[RPA@r2SCAN] NbIr (space group P4/mmm): formation energy = -0.58 eV per atom
[HSE06 hybrid DFT] tetragonal titanium molybdenum antimonide (TiMo₂Sb) (space group P4₂/mmc): formation energy = -0.23 eV per atom
[PET-MAD-S 1.6 (machine-learned potential)] In2Al3P5 (space group Imm2): formation energy = -0.58 eV per atom
[rMS-RPBEl] monoclinic CdAsS₂Br (space group C2/m) (remark: doubtful: it relaxed to a cell whose proportions differ from the given one's by over 8%): formation energy = -0.33 eV per atom
[mBEEF] Ti3MoGe2 (space group P4/mmm): formation energy = -0.44 eV per atom
[PET-MAD-S 1.6 (machine-learned potential)] cubic rubidium lutetium indium iodide (Rb₂LuInI₆) (space group Fm3̄m): formation energy = -1.52 eV per atom
[optB88-vdW] rhombohedral Ta-V-Ni compound Ta₂V₃Ni (space group R3̄m): formation energy = -0.14 eV per atom
[DFT (PBEsol)] tetragonal tungsten palladium nickel germanide (WPdNi₂Ge₂) (space group P4mm): formation energy = -0.18 eV per atom
[OFR2] hexagonal Ta₂SiC (space group P6₃/mmc): formation energy = -0.57 eV per atom
[PET-MAD-S 1.6 (machine-learned potential)] TaWRu4Rh2 (space group C2/m): formation energy = -0.22 eV per atom
[SCAN] hexagonal sodium niobium telluride (NaNbTe₂) (space group P6̄m2): formation energy = -0.68 eV per atom
[rVV10] monoclinic InBrI₂ (space group Cm): formation energy = -0.87 eV per atom
[MACE-MPA-0 (machine-learned potential)] tetragonal Lu₂NBi (space group P4/nmm): formation energy = -1.30 eV per atom
[DFT (PBEsol)] Sn7Ge6PbSi2 (space group Pm): formation energy = 0.11 eV per atom
[PBEsol+D3] monoclinic ordered Al₂Se₀.₅S₂.₅ (space group Cm) (remark: doubtful: it includes the strain energy of another functional's geometry): formation energy = -1.14 eV per atom
[DFT (PBEsol)] tetragonal Rh-Co-Al compound Rh₂CoAl₃ (space group P4/mmm): formation energy = -0.93 eV per atom